r2SCAN meta-GGA gives orthorhombic NdYbS3 (space group Cmcm, orthorhombic) (at 300 K) a 100 × F_cubic/F_harmonic at classical thermal displacements of 18, a four-phonon percentage of the total scattering rate of heat-carrying phonons of 10 and a tunnelling contribution as a percentage of thermal conductivity of 4.

r²SCAN+rVV10 predicts that monoclinic CoV2S6 (space group C2/m, monoclinic) (at 600 K) has a 100 × F_cubic/F_harmonic at classical thermal displacements of 22, a four-phonon percentage of the total scattering rate of heat-carrying phonons of 8 and a tunnelling contribution as a percentage of thermal conductivity of 3.

r2SCAN meta-GGA predicts that orthorhombic tricobalt carbide (Co3C) (space group Pnma, orthorhombic) (at 300 K) has a 100 × F_cubic/F_harmonic at classical thermal displacements of 21, a four-phonon percentage of the total scattering rate of heat-carrying phonons of 13 and a tunnelling contribution as a percentage of thermal conductivity of 10.

r2SCAN meta-GGA predicts that TiTaC2 (space group P4/mmm) (at 600 K) has a 100 × F_cubic/F_harmonic at classical thermal displacements of 14, a four-phonon percentage of the total scattering rate of heat-carrying phonons of 8 and a tunnelling contribution as a percentage of thermal conductivity of 1.

r2SCAN meta-GGA gives tetragonal Ti2Ni2AlSb (space group I-42d, tetragonal) (at 300 K) a 100 × F_cubic/F_harmonic at classical thermal displacements of 13, a four-phonon percentage of the total scattering rate of heat-carrying phonons of 2 and a tunnelling contribution as a percentage of thermal conductivity of 2.

r2SCAN meta-GGA gives BiScO3 (space group R3c) (at 300 K) a 100 × F_cubic/F_harmonic at classical thermal displacements of 16, a four-phonon percentage of the total scattering rate of heat-carrying phonons of 21 and a tunnelling contribution as a percentage of thermal conductivity of 15.

r²SCAN+U predicts that tetragonal SrCrF4 (space group I4/mcm, tetragonal) (at 600 K) has a 100 × F_cubic/F_harmonic at classical thermal displacements of 29, a four-phonon percentage of the total scattering rate of heat-carrying phonons of 23 and a tunnelling contribution as a percentage of thermal conductivity of 22.

r²SCAN+U predicts that rhombohedral Cu3MgFe2O8 (space group R-3m, rhombohedral) (at 600 K) has a 100 × F_cubic/F_harmonic at classical thermal displacements of 28, a four-phonon percentage of the total scattering rate of heat-carrying phonons of 9 and a tunnelling contribution as a percentage of thermal conductivity of 16.

r²SCAN+rVV10 gives monoclinic Ba2CaP2 (space group P21/c, monoclinic) (at 600 K) a 100 × F_cubic/F_harmonic at classical thermal displacements of 26, a four-phonon percentage of the total scattering rate of heat-carrying phonons of 14 and a tunnelling contribution as a percentage of thermal conductivity of 36.

r2SCAN meta-GGA predicts that hexagonal La3ZnAlS7 (space group P63, hexagonal) (at 600 K) has a 100 × F_cubic/F_harmonic at classical thermal displacements of 25, a four-phonon percentage of the total scattering rate of heat-carrying phonons of 14 and a tunnelling contribution as a percentage of thermal conductivity of 26.

r2SCAN meta-GGA predicts that orthorhombic perovskite calcium zirconium sulfide (at 300 K) has a 100 × F_cubic/F_harmonic at classical thermal displacements of 18, a four-phonon percentage of the total scattering rate of heat-carrying phonons of 13 and a tunnelling contribution as a percentage of thermal conductivity of 18.

r²SCAN+U predicts that tetragonal GaCrSbO6 (space group P42nm, tetragonal) (at 300 K) has a 100 × F_cubic/F_harmonic at classical thermal displacements of 13, a four-phonon percentage of the total scattering rate of heat-carrying phonons of 3 and a tunnelling contribution as a percentage of thermal conductivity of 3.

r²SCAN+U predicts that orthorhombic vanadium dioxide (VO2) (space group Pnma, orthorhombic) (at 600 K) has a 100 × F_cubic/F_harmonic at classical thermal displacements of 21, a four-phonon percentage of the total scattering rate of heat-carrying phonons of 21 and a tunnelling contribution as a percentage of thermal conductivity of 11.

r²SCAN+rVV10 predicts that monoclinic IrSbSe4 (space group C2/m, monoclinic) (at 600 K) has a 100 × F_cubic/F_harmonic at classical thermal displacements of 20, a four-phonon percentage of the total scattering rate of heat-carrying phonons of 9 and a tunnelling contribution as a percentage of thermal conductivity of 1.

r2SCAN meta-GGA predicts that rhombohedral Zr3Al4C6 (space group R-3m, rhombohedral) (at 300 K) has a 100 × F_cubic/F_harmonic at classical thermal displacements of 12, a four-phonon percentage of the total scattering rate of heat-carrying phonons of 3 and a tunnelling contribution as a percentage of thermal conductivity of 1.

r²SCAN+U predicts that MgNi2IrO6 (space group R3) (at 300 K) has a 100 × F_cubic/F_harmonic at classical thermal displacements of 15, a four-phonon percentage of the total scattering rate of heat-carrying phonons of 3 and a tunnelling contribution as a percentage of thermal conductivity of 2.